Computed values

At the HSEsol level, YZn2Ge2(001) surface (Cmcm, orthorhombic) (7.9 Å thick film) shows a density of states within about 0.2 eV of the Fermi energy of 0.302 states/eV per atom.

According to r²SCAN, Ti3CrRu4 (P4/mmm, tetragonal) has a mean atomic volume of 14 Å³ per atom.

According to r²SCAN, the neutral point defect V_Zn (site 6 of 7) in HgZn7S6Se2 (P3m1, trigonal) (supercell size: 48 atoms) has a mean outward NN displacement Δr around the defect of -0.048 Å and a largest displacement magnitude among host-lattice atoms of 0.192 Å.

At the WC level, Ag2SnSTe2 (Cmc21, orthorhombic) (remark: doubtful: it includes the strain energy of another functional's geometry) shows an E_f of -0.1 eV per atom.

According to r²SCAN, a neutral Pt vacancy (4-fold site) in Ca2RhPt3Ga4 (P-4m2) (30-atom cell) has a density of states within about 0.4 eV of the Fermi energy of 0.401 states/eV per atom.

According to rMS-RPBEl, RaHfO3 (Pm-3m) has a calculated largest energy gap near the Fermi level of 3.879 eV and a calculated HOMO-LUMO gap of 3.879 eV.

According to r²SCAN, Y3CuAl3Si2(10-10) surface (P-62m, hexagonal) (11.9 Å thick film) (remark: doubtful) has a density of states within about 0.2 eV of the Fermi energy of 0.456 states/eV per atom.

At the LDA level, LiBa4Ru3O12 (Im-3m, cubic) (remark: not the ground state) shows a density of states within about 0.4 eV of the Fermi energy of 0.712 states/eV per atom and a maximum atom-resolved spin moment of 0.001 μ_B.

At the r²SCAN level, Ca7Mg2SN5 (P1, triclinic) (two widely spaced dopants) (remark: doubtful: the cells may differ in a second way, such as a distortion that only some of them made, so their differences needn't come from the stated change) shows a pair association energy (negative favors association) of 0.300 eV.

At the GGA-PBEsol level, the neutral point defect V_Sn in SnSb3 (Pmm2, orthorhombic) (supercell size: 32 atoms) (remark: doubtful: it relaxed to a cell whose proportions differ from the given one's by over 8%) shows a density of states within about 0.4 eV of the Fermi energy of 0.492 states/eV per atom.

At the SOGGA11 level, the point defect Ga_Al (site 1 of 2) in HfZrPd2Cu2Al2 (P-4m2, tetragonal) (1 out of 8) (remark: doubtful: it includes the strain energy of another functional's geometry) shows a substitution energy E_sub of 0.3 eV.

At the GGA-PBEsol level, a (110) film of ScAg8Zn2 (about 8 Å thick (on the ordered crystal's own axes), with Cd for the outermost Ag) shows a work function Φ of 4.2 eV.

According to r²SCAN, Sc5GeSe5(100) surface (C2/m, monoclinic) (17.1 Å thick film) has a density of states within about 0.2 eV of the Fermi energy of 0.347 states/eV per atom.

According to r²SCAN, the (100) surface of GdCoSi3 (I4mm) (8.1 Å film) has a magnetic moment per atom of 1.5 μB/atom.

At the GGA-PBEsol level, Mg2TeSO8 (P-4m2, tetragonal) shows an E_onset (α = 10 μm⁻¹) of 4.295 eV, a reflectivity R(λ = 589 nm) of 4.167 %, a n at 589 nm of 1.513, an extinction coefficient at 589 nm of 0.000, a n at 193 nm of 1.638 and an extinction coefficient at 193 nm of 0.020.

According to PET-OMAD-S+D3(BJ) (machine-learned potential), Hf3TiS2Se6 (C2, monoclinic) has an E_f of -1.3 eV per atom.